DFT results

Crystal  System  Method  Remark  Smallest bonded O–Hf distance [Å]  Length of the longest oxygen–hafnium bond [Å]  Oxygen–molybdenum bond distance to the adsorbate [Å]
bare monoclinic-phase HfO2 (-111) substrate  surface O atom (bonded to 3 Hf, and to Mo of the adsorbate; 0.6 Å below the adsorbate-free surface's top heavy atom) beside the adsorbed product of the step MoF6 → MoF5* + F*, adsorption density 0.76 nm⁻²  r²SCAN+rVV10  the product may have lower forms  2.22  2.30  2.27